Calculated properties

a free-standing (112) film of 8 cation layers cut from tetragonal (P42/nmc) HfO2, indexed on a 3.6 × 3.6 × 5.2 Å cell, with 2 H2O taken up on each face per 36 Å² cell / one-shot HSE06 on r2SCAN+rVV10 orbitals and geometries (remark: the same calculation in r2SCAN+rVV10 missed its lab check; it may have no barrier to the lower form; only metastable) / E_surf (mean of both faces, relative to the crystal and free H2O at 0 K) 0.24 J/m^2 / reaction energy per H₂O taken up by the bare film (negative if exothermic) -1.649 eV
a free-standing (-101) film of 8 cation layers cut from monoclinic (P21/c) Hf0.5Zr0.5O2, Hf and Zr in alternate planes, with 2 H2O taken up on each face per 35 Å² cell / PBEsol on r2SCAN+rVV10 geometries (remark: the same calculation in r2SCAN+rVV10 missed its lab check) / E_surf (mean of both faces, relative to the crystal and free H2O at 0 K) 0.07 J/m^2 / reaction energy per H₂O taken up by the bare film (negative if exothermic) -1.459 eV
M-phase (P21/c) ZrO₂ (100) film with 6 layers of metal ions and vacuum on both sides, 2 HCl adsorbed on each surface per 28 Å² cell / one-shot HSE06 on r2SCAN+rVV10 orbitals and geometries (remark: not checked against measurements) / E_surf (mean of both faces, relative to the crystal and free HCl at 0 K) -0.10 J/m^2 / ΔE vs. bulk m-phase (P21/c) and free HCl at 0 K -30.3 meV per cation / reaction energy per HCl taken up by the bare film (negative if exothermic) -1.496 eV